Simulation summary

When ZrGeSb (P4/nmm) is calculated with MACE-MPA-0 (machine-learned potential), the ΔE<sub>f</sub> is -0.61 eV atom⁻¹.